RbLiSb2O6 (No. 162) / r2SCAN+rVV10 / net moment 0.00 μB per atom
GdAlB4 (No. 65) / r²SCAN / net moment 0.00 μB per atom
ScTiBN (No. 63) / r²SCAN / net moment 0.00 μB per atom
Ni22ZnB6 (Fm-3m) / GGA-PBEsol / net moment 0.00 μB per atom